Simulation summary

[PBEsol] Ag2ZnPbTe4 [I-4]: elastic constant C33 = 55.02 GPa, elastic constant C44 = 18.10 GPa, VRH Poisson's ratio = 0.368, longitudinal acoustic velocity (polycrystalline average) = 3.094 km/s, shear sound speed (polycrystalline) = 1.415 km/s, Debye temperature Θ_D from the average sound velocity = 149.7 K
[PBEsol] tetragonal NbCsRb2O4 [#121]: elastic constant C33 = 26.49 GPa, elastic constant C44 = 12.38 GPa, VRH Poisson's ratio = 0.381, longitudinal acoustic velocity (polycrystalline average) = 3.130 km/s, shear sound speed (polycrystalline) = 1.372 km/s, Debye temperature Θ_D from the average sound velocity = 158.8 K
[PBEsol] WCoAl5 [P4/mmm]: elastic constant C33 = 259.0 GPa, elastic constant C44 = 85.40 GPa, VRH Poisson's ratio = 0.292, longitudinal acoustic velocity (polycrystalline average) = 6.214 km/s, shear sound speed (polycrystalline) = 3.366 km/s, Debye temperature Θ_D from the average sound velocity = 456.3 K
[PBEsol] tetragonal SnAgCa2 [#123]: elastic constant C33 = 68.57 GPa, elastic constant C44 = 33.38 GPa, direction-averaged Drude plasma frequency = 5.439 eV, ħω_p,ab = 6.143 eV, Drude plasma frequency for light polarized along c = 3.643 eV, orientation-averaged ρλ product = 14.57 10⁻¹⁶ Ω m²
[r2SCAN] trigonal Sb2AlP2As [#164]: elastic constant C33 = 137.9 GPa, elastic constant C44 = 60.22 GPa, VRH Poisson's ratio = 0.275, longitudinal acoustic velocity (polycrystalline average) = 5.166 km/s, shear sound speed (polycrystalline) = 2.877 km/s, Debye temperature Θ_D from the average sound velocity = 346.6 K
[PBEsol] VMo3N4 [P-3m1]: elastic constant C33 = 803.7 GPa, elastic constant C44 = 246.3 GPa, VRH Poisson's ratio = 0.237, longitudinal acoustic velocity (polycrystalline average) = 8.949 km/s, shear sound speed (polycrystalline) = 5.253 km/s, Debye temperature Θ_D from the average sound velocity = 819.0 K
[PBEsol] trigonal SrSbAsO6 [#149]: elastic constant C33 = 121.5 GPa, elastic constant C44 = 43.59 GPa, VRH Poisson's ratio = 0.289, longitudinal acoustic velocity (polycrystalline average) = 5.887 km/s, shear sound speed (polycrystalline) = 3.207 km/s, Debye temperature Θ_D from the average sound velocity = 446.6 K
[PBEsol] hexagonal Al2NiRuTi2 [#187]: elastic constant C33 = 240.7 GPa, elastic constant C44 = 26.52 GPa, direction-averaged Drude plasma frequency = 3.896 eV, ħω_p,ab = 3.631 eV, Drude plasma frequency for light polarized along c = 4.377 eV, orientation-averaged ρλ product = 11.25 10⁻¹⁶ Ω m²